DFT results

Within DFT (r2SCAN), BaSrGa2 in P21/m is found to have a unit-cell parameter a of 4.413 Å, a lattice constant b of 7.597 Å, a c lattice constant of 9.102 Å, a density of 4.087 g/cm³ and an average distance from each atom to its closest neighbor of 2.980 Å.